DFT results

compound	symmetry	method	remark	top zone-centre optical mode [cm^-1]
La2RuP	Amm2, #38	GGA-PBEsol	without LO-TO splitting	283